*AlF₃ → *AlF₂ + *F over Ru(0001)
functional: rev-vdW-DF2
remark: this method puts whole depositions too far uphill
reaction energy with each species adsorbed separately: 0.88 eV

Mo(110) with 0.9 I per nm² on its terrace, etch step *MoI2 + *I → MoI3(g) (the Mo is an adatom, and takes I from the terrace), 1.12 nm² cell
functional: r2SCAN+rVV10
remark: not checked against measurements
reaction energy with the products still adsorbed: 0.33 eV